Computed values

| compound | space group | functional | result |
|---|---|---|---|
| CdC4O4·2H2O | P21/c | r2SCAN+rVV10 | average Bader charge of Cd 1.42 e; average Bader charge of H 0.65 e; average Bader charge of C 0.88 e; average Bader charge of O -1.26 e |
| KMgUCl6 | P-31c | r2SCAN+U | electron effective mass in the ab plane 7.4 mₑ |
| vanadium sesquioxide | C2/c | r2SCAN+U | stiffness coefficient c11 390 GPa; stiffness coefficient c12 134 GPa; stiffness coefficient c13 171 GPa; stiffness coefficient c22 317 GPa; stiffness coefficient c23 152 GPa; stiffness coefficient c33 338 GPa |
| Sc3Au | Immm | DFT (r2SCAN) | average volume of scandium atoms by Bader partitioning 15.3 Å³; average volume of gold atoms by Bader partitioning 35.6 Å³ |
| Pb2InNpBr8 | P2/m | r2SCAN+rVV10 | E_form -1.22 eV per atom |
| Ba3Pt7B2 | R-3m | DFT (r2SCAN) | reflectivity at 450 nm 46 %; reflectivity at 550 nm 46 %; reflectivity at 633 nm 52 %; reflectivity at 650 nm 54 % |
| YIn3Te6 | P21/m | r2SCAN+rVV10 | 4d-projected electron count per Y site in the occupied bands 1.9; 5s-projected electron count per In site in the occupied bands 1.1; In 5s-band center vs. VBM (occupied states) -5.87 eV; 5p-projected electron count per In site in the occupied bands 1.7; 5s-projected electron count per Te site in the occupied bands 1.7; Te 5s-band center vs. VBM (occupied states) -10.96 eV |
| RbPaOBr4 | C2/m | hybrid DFT (HSE06) | calculated minimum direct band gap 3.88 eV; calculated band gap including spin-orbit coupling 3.49 eV; calculated Eg^dir (with SOC) 3.67 eV |